Computed values

With DFT-r2SCAN, we obtain for the (01-15) facet of CsHgTeO₃ (space group #166) a surface energy γ of 0.20 J m-2.